Q: What does r²SCAN give for orthorhombic Ag3PSe4 [Pmn2_1]?
A: The lattice constant a is 7.962 Å, the lattice constant b is 7.341 Å and the lattice constant c is 6.674 Å.